Computed values

We ran r²SCAN on YbAg$_{2}$Si$_{2}$ (No. 139) and found that its product of resistivity and electron mean free path along the least favourable axis is 17.1 ×10⁻¹⁶ Ω m².
When Y$_{5}$RhPd$_{4}$ (No. 123) is calculated with r²SCAN, the product of resistivity and electron mean free path along the least favourable axis is 16.3 ×10⁻¹⁶ Ω m².